DFT results

## Ba₃O₉TaTi₂ (No. 123), -2% biaxial strain in the (001) plane
PBEsol results
electronic density of states near the Fermi level (within about 0.4 eV): 0.178 states/eV per atom
strain energy: 13.59 meV/atom
mean in-plane normal stress in the tension-positive convention: -8.466 GPa

## Pd4Cu5Sn3 (P3m1)
LDA results
electronic density of states near the Fermi level (within about 0.4 eV): 0.333 states/eV per atom

## C₇HfTi₆ (No. 166), at 8 GPa
PBE results
electronic density of states near the Fermi level (within about 0.4 eV): 0.160 states/eV per atom

## CuAl2-type chromium diantimonide, spins alternating (110) planes
WC results
electronic density of states near the Fermi level (within about 0.4 eV): 0.680 states/eV per atom
largest on-site spin moment: 2.266 μ_B
lab value: CrSb2 (marcasite/loellingite type, Pnnm): ordered moment = 1.94 μB (for Cr, 4 K, neutron diffraction)

## Al₂C₄Ta₅Ti (No. 156), -0.8% uniaxial strain along [11-20]
PBE results
electronic density of states near the Fermi level (within about 0.4 eV): 0.275 states/eV per atom

## NbO₆RuSr₂ (No. 87)
PBE results
remark: doubtful
electronic density of states near the Fermi level (within about 0.4 eV): 0.293 states/eV per atom
DOS spin polarization near EF: -59.19 %

## Ag₂Cu₃Ni₃Pd₄ (No. 156)
vdW-DF-C09 results
remark: doubtful
electronic density of states near the Fermi level (within about 0.4 eV): 0.888 states/eV per atom
DOS spin polarization near EF: -55.58 %

## In₉La₂Sc (No. 164)
PBEsol results
electronic density of states near the Fermi level (within about 0.4 eV): 0.478 states/eV per atom